Q: What does DFT (PBEsol) give for trigonal Eu2Cs3F9 in P-3m1?
A: The ΔE(f → empty bands) in the Hubbard-I limit is 8.8 eV.

Q: What does DFT (PBEsol) give for rhombohedral CuEuO2 in R-3m?
A: The ΔE(f → empty bands) in the Hubbard-I limit is 8.0 eV.

Task: estimate the DFT (PBEsol) result for monoclinic Sm4AsS3 in C2/m.
Answer: ΔE(f → empty bands) in the Hubbard-I limit 6.2 eV